First-principles data

Calculations on the (110) facet of orthorhombic NiCu3 in Pmmm (8.3-Å-thick slab) with DFT (PBEsol) yield a WF of 4.89 eV. Calculations on the (11-20) facet of hexagonal FeNi in P-6m2 (7.6-Å-thick slab) with DFT (PBE) yield a WF of 4.20 eV. Calculations on the (001) facet of orthorhombic nickel germanide (5.7-Å-thick slab) with optB88-vdW yield a WF of 4.57 eV. Calculations on a sheet of TiSnSe2S2 with DFT (PBE) yield a WF of 5.95 eV. Calculations on an isolated sheet of WZrSe4 with DFT (PBE) yield a WF of 5.52 eV. Calculations on the (010) surface of FeB-type TiSi in Pnma (7.2 Å film) with DFT-LDA yield a WF of 4.20 eV. Calculations on the (100) facet of tetragonal La2Co2O3Se2 in I4/mmm (6.0-Å-thick slab) with DFT (PBEsol) (remark: not the ground state) yield a WF of 3.35 eV. Calculations on a (110)-cut slab of gallium nitride (t ≈ 8 Å, outermost Ga atoms replaced with In) with DFT-LDA yield a WF of 4.95 eV. Calculations on an isolated sheet of monoclinic HfTeS2 in P2_1/m (N = 2 layers) with PBE+D3(BJ) yield a WF of 4.59 eV. Calculations on the (001) facet of tetragonal ScAu2 in I4/mmm (8.8-Å-thick slab) with DFT (PBE) yield a WF of 4.80 eV. Calculations on Te-site Sb (Sb_Te) in a sheet of molybdenum ditelluride (4.17% Sb doping) with DFT (PBEsol) (remark: doubtful) yield a WF of 4.91 eV. Calculations on the (010) facet of MnP-type cobalt arsenide (3.4-Å-thick slab) with DFT (PBEsol) yield a WF of 4.94 eV.